Calculated properties

With r2SCAN ΔSCF on HSE06 geometries, we obtain for an O atom (bonded to 3 Zn at 1.92 to 2.22 Å and 1 Hf at 2.17 Å; 3.3 Å from the defect's centre; 1.2 Å into the amorphous InGaZn4O7 from the interface) at an O vacancy with added 2 H (charge +2; 0.1 Å into the amorphous InGaZn4O7 from the interface) in a stack of non-crystalline HfO2 layer over a non-crystalline InGaZn4O7 underlayer (remark: atoms' shifts narrowly missed their lab check; one small model of the interface; includes a wider rearrangement of the stack) a core-level O 1s binding-energy shift (relative to the mean line inside the amorphous InGaZn4O7 without the defect) of 0.30 eV.